Simulation summary

InGaAl₂N₄ (indium gallium aluminum nitride) in P4̄2m by DFT (LDA) => hole mass (harmonic mean over directions) 0.498 m_e
BaCaMo2O8 in I-4 by vdW-DF2 (remark: doubtful) => hole mass (harmonic mean over directions) 2.817 m_e
LuSc₃S₄F₄ in I4mm by DFT-r2SCAN => hole mass (harmonic mean over directions) 0.520 m_e, highest zone-centre vibration of the computed cell 430.0 cm⁻¹, energy of mixing from ScSF and LuSF in the P4/nmm structure 9.521 meV/atom
Pd3Nb2O8 in P-1 by HSE12s (remark: doubtful) => hole mass (harmonic mean over directions) 1.634 m_e